La3IrPd (C2/m), 193Ir Mössbauer spectrum
functional: r²SCAN
Ir isomer shift δ (vs. Ir metal): 3.51 mm/s